At the DFT (LDA) level, the (11-20) surface of Ti2NO (#166) (9.0-Å-thick slab) shows a DOS within ~0.2 eV of EF of 0.702 states/eV per atom.